Computed values

rhombohedral Al4C3 [R-3m], (11-20) surface, 6.7 Å film | WC (remark: doubtful: it includes the strain energy of another functional's geometry) | surface energy per unit area 2.08 J/m2
Cr2TiS4 [C2/m, #12], (0 0 1) face, d_slab = 5.3 Å | MACE-MPA-0 (machine-learned potential) | surface energy per unit area 0.29 J/m2